Simulation summary

Q: What does DFT (r2SCAN) give for HfVPd6 (space group P4/mmm)?
A: The formation energy from the elements is -0.58 eV per atom.

Task: estimate the r2SCAN+U result for FePaMoO6 (space group P-31c).
Answer: formation energy from the elements -2.49 eV per atom

Task: estimate the DFT (r2SCAN) result for Na4PdTi3S8 (space group Pm).
Answer: formation energy from the elements -1.37 eV per atom

Task: estimate the r2SCAN+U result for Pu(SO4)2 (space group R3).
Answer: formation energy from the elements -2.03 eV per atom
When Pu(SO4)2 (phase not stated) is measured, the formation enthalpy is -526 kcal/mol (298 K).